Simulation summary

crystal  space group  case  theory  density of states within about 0.4 eV of the Fermi level [states/eV per atom]
ZrMo2 Laves phase  -  -  GGA-PBEsol  0.624
TaW3S4Se4  Cm  Sb incorporated on the Se sublattice (site 1 of 4), 25% Sb doping  rev-vdW-DF2  0.251